Computed values

Task: estimate the transition-state theory on optB88-vdW//r2SCAN+rVV10 result for the reaction SiMe2(NMe2)2 → SiC6H18N2(H)* (in which the surface's O-H bond parts, with what it took from the surface in brackets; SiMe2(NMe2)2 = bis(dimethylamino)dimethylsilane) on TiN(111) ending in a complete oxygen layer at the would-be nitrogen sites, with every third O atom bonded to H (cell footprint 0.93 nm², gas pressure set to 10 Pa) (remark: r2SCAN+rVV10 missed its lab check on sticking probabilities; no saddle was found).
Answer: log10 of the forward turnover frequency in s⁻¹ at 250 °C, neglecting the reverse reaction 4.3

Task: estimate the transition-state theory on r2SCAN+rVV10 result for the reaction MoCl5 → MoCl4* + Cl* at a full inhibitor layer of N,N-dimethylaniline (bound by PhNMe2 → C8H10N* + ½ H2; 2.0 per nm²) on clean Mo(110) surface (cell footprint 1.54 nm², gas pressure set to 10 Pa) (remark: not checked against measurements; with estimated vibrations).
Answer: log10 of the forward turnover frequency in s⁻¹ at 400 °C, neglecting the reverse reaction 4.1

Q: What does transition-state theory on r2SCAN+rVV10 give for the reaction O-H* + Ta(NtBu)(NMe2)3 → O-Ta(NHtBu)(NMe2)3* (Ta(NtBu)(NMe2)3 = (tert-butylimido)tris(dimethylamido)tantalum) on amorphous SiO2 with 4.1 OH/nm² (cell footprint 1.45 nm², gas pressure set to 10 Pa) (remark: this method missed its lab check on sticking probabilities; no saddle was found; one patch of a glass that a learned potential made; the reference surface relaxed to a lower form; the slab has a lower form)?
A: The log10 of the forward turnover frequency in s⁻¹ at 250 °C, neglecting the reverse reaction is 4.1.